Relaxed structures from a DFT study of Ga on Sn's site next to N on O's site in SnO2 (P42/mnm)

They can include metastable forms, forms that only their symmetry keeps from distorting, and reference structures, such as a clean host or a free molecule. Many lattices were held, and may come from another functional. Learned potentials proposed many of the starting structures, and made any amorphous part.

A supercell with the defect (1 Ga, 1 N, 79 O and 39 Sn atoms, charge -1, net moment 1 μB), relaxed in HSE06:
120
Lattice="9.5191 -4.7596 -6.4013 -4.7596 -9.5191 6.4013 -9.5191 4.7596 -6.4013" pbc="T T T"
O 0.893 -0.938 -11.233
Sn 0.002 -0.001 -9.654
O 1.454 -3.31 -9.6
O -1.465 -1.455 -9.595
O -3.305 1.461 -9.598
O -3.837 -5.668 -7.999
O -0.929 -3.834 -8.003
O 3.824 -3.835 -8.001
Sn -2.389 -2.373 -8.006
Sn 2.368 -2.375 -8.004
O -3.852 -0.915 -7.997
O 0.914 -0.924 -8.012
O -5.697 0.938 -8.005
N -3.364 -8.13 -6.402
O -1.444 -6.213 -6.401
O 3.302 -6.214 -6.402
Sn -0.009 -4.761 -6.402
Sn 4.759 -4.75 -6.402
Sn -4.766 -4.75 -6.401
O -3.309 -3.294 -6.401
O 1.448 -3.301 -6.402
O 6.193 -3.284 -6.402
O -1.465 -1.457 -6.402
O -6.226 -1.449 -6.402
Sn -4.778 0.023 -6.402
Sn 0 -0.005 -6.402
O -8.049 1.43 -6.402
O -3.297 1.459 -6.402
O -5.692 -8.625 -4.831
O -0.905 -8.611 -4.801
O 3.838 -8.597 -4.803
Sn -7.106 -7.173 -4.806
Sn -2.391 -7.161 -4.802
Sn 2.381 -7.137 -4.801
Sn 7.16 -7.108 -4.815
O -3.837 -5.669 -4.804
O 0.925 -5.679 -4.8
O 5.671 -5.673 -4.798
O -5.679 -3.825 -4.797
O -0.929 -3.833 -4.8
O 3.824 -3.835 -4.802
Sn -7.142 -2.377 -4.801
Sn -2.389 -2.373 -4.797
Sn 2.368 -2.375 -4.799
O -8.608 -0.932 -4.799
O -3.851 -0.914 -4.806
O 0.914 -0.924 -4.792
O -5.698 0.939 -4.799
Sn -7.175 2.407 -4.807
O -1.459 -10.977 -3.199
Sn 0.012 -9.535 -3.198
Sn 4.768 -9.514 -3.203
O -3.297 -8.066 -3.179
O 1.462 -8.065 -3.202
O 6.217 -8.051 -3.213
O -6.204 -6.218 -3.201
O -1.458 -6.227 -3.208
O 3.298 -6.212 -3.201
Sn -9.507 -4.776 -3.204
Sn -4.751 -4.755 -3.199
Sn -0.008 -4.76 -3.203
Sn 4.751 -4.745 -3.198
O -8.057 -3.305 -3.2
O -3.302 -3.291 -3.189
O 1.454 -3.309 -3.203
O -10.977 -1.467 -3.194
O -6.221 -1.452 -3.201
O -1.465 -1.456 -3.209
Sn -9.526 -0.001 -3.199
Sn -4.769 0.015 -3.204
O -3.305 1.462 -3.206
Sn 0.002 -0.001 -3.149
Sn 2.413 -11.933 -1.596
O 0.942 -10.456 -1.604
O -5.676 -8.605 -1.61
O -0.906 -8.604 -1.596
O 3.84 -8.584 -1.605
Sn -7.121 -7.148 -1.603
Sn -2.373 -7.149 -1.599
Sn 2.377 -7.136 -1.601
O -8.576 -5.687 -1.601
O -3.827 -5.68 -1.599
O 0.911 -5.691 -1.603
O -10.424 -3.851 -1.601
O -5.681 -3.837 -1.599
O -0.927 -3.843 -1.602
Sn -11.91 -2.401 -1.6
Sn -7.138 -2.378 -1.601
Sn 2.344 -2.352 -1.595
Sn -2.359 -2.348 -1.587
O -8.595 -0.92 -1.602
O -3.848 -0.913 -1.604
O 0.893 -0.938 -1.57
O -1.46 -10.978 0
O 3.304 -10.965 -0.001
Sn 0.02 -9.542 0
O -3.296 -8.067 0
O 1.466 -8.069 0
O -10.965 -6.222 0
O -6.202 -6.22 0
O -1.454 -6.222 0
Sn -9.504 -4.774 0
Sn -4.746 -4.754 0
Sn -0.002 -4.756 0
O -8.055 -3.304 0
O -3.302 -3.291 0
O -1.446 -1.44 0
Ga -0.042 -0.042 -0.001
O 0.942 -10.456 1.604
O -5.676 -8.605 1.609
O -0.906 -8.604 1.595
Sn -7.121 -7.148 1.602
Sn -2.373 -7.149 1.599
O -8.576 -5.687 1.6
O -3.827 -5.68 1.598
O -0.927 -3.843 1.601
O -1.459 -10.977 3.199
O -3.296 -8.066 3.179
O -6.204 -6.218 3.201
O -5.692 -8.625 4.83
